r²SCAN run on MgCuSTe (P4/mmm), at 3 GPa finished: lattice constant a = 3.693 Å, unit-cell parameter c = 5.608 Å, crystallographic density Dx = 5.374 g/cm^3, mean nearest-neighbour distance = 2.611 Å, shortest Mg–X distance (X in the first shell) = 2.611 Å, longest Mg bond length in the first coordination shell = 2.804 Å
BLYP run on orthorhombic Ti5Nb (Amm2, #38), uniaxially strained by -2% along [001] finished: density of states within about 0.2 eV of the Fermi energy = 1.388 states/eV per atom